Computed values

Crystal, System, Method, Remark, Result
*CH3C(C)C(CH)CH3 + *O → *CH3C(C)C(C)CH3 + *OH on Ru(0001), -, optB88-vdW//rev-vdW-DF2, not checked against measurements, reaction energy with each species adsorbed separately 0.46 eV
breakdown of Mo(C6H6)(CO)* into Mo(CO)* and C6H6* on an Mo(110) surface carrying a preadsorbed O layer of 8.0 atoms per nm², surface cell area 1.12 nm², r2SCAN+rVV10//rev-vdW-DF2, "this method puts whole depositions too far uphill; the layer rearranges into a higher form than its reference, and a lower one may exist", reaction energy with each species adsorbed separately 0.58 eV
"model SiOCH: methylated a-SiO2, 2.8 Si-CH3 nm⁻², 1.4 OH nm⁻²", "reaction O-H* + Ru(tmm)(CO)3 → O-Ru(CO)3(tmm·H)* (Ru(tmm)(CO)3 = tricarbonyl(trimethylenemethane)ruthenium) at a full inhibitor layer of butyltrihydroxysilane (bound by Si(nBu)(OH)3 → SiC4H11O3* + H*; 2.8 per nm²), 1.45 nm² supercell", optB88-vdW//r2SCAN+rVV10, not checked against measurements; one patch of a glass that a learned potential made; the slab may have a lower form, ΔE_rxn (separated reactants → adsorbed products) 0.62 eV